## Cu1 Ni1 Si2 Ta1 in I-4m2
HISS results
electronic density of states near the Fermi level (within about 0.2 eV): 0.143 states/eV per atom